Calculated properties

A surface O atom (bonded to 5 Al; 2.2 Å below the adsorbate-free surface's top heavy atom) beside reacted ZnEt2 (split into C2H5Zn (on O) and C2H5 (on Al)) on bare α-Al2O3(0001) (coverage 0.73 per nm²) was studied in PBEsol ΔSCF on r2SCAN+rVV10 geometries (remark: its lab check passed, but had no case like this; other products may be lower), where its O 1s core-electron binding energy (CEBE) from the adsorbate-free substrate's vacuum level on a scale anchored to one measured line equals 535.83 eV and its O 1s chemical shift referenced to the substrate's own O 1s line equals 0.37 eV.

A surface O atom (bonded to H and Si, and to Al of the adsorbate; donating an H bond to O; level with the adsorbate-free surface's top heavy atom) beside the adsorbed product of the step O-AlMe(OiPr)* + O3 → O-Al(OiPr)(OOOMe)* (earlier: AlMe2(OiPr) monomer binds at O-H and loses Me as CH4) on (101) surface of α-cristobalite SiO2 with a single-silanol density of 4.9 nm⁻² (at a coverage of 0.61/nm²) was studied in PBEsol ΔSCF on r2SCAN+rVV10 geometries (remark: its lab check passed, but had no case like this; the product may have lower forms), where its O 1s core-electron binding energy (CEBE) from the adsorbate-free substrate's vacuum level on a scale anchored to one measured line equals 539.53 eV and its O 1s chemical shift referenced to the substrate's own O 1s line equals 1.59 eV.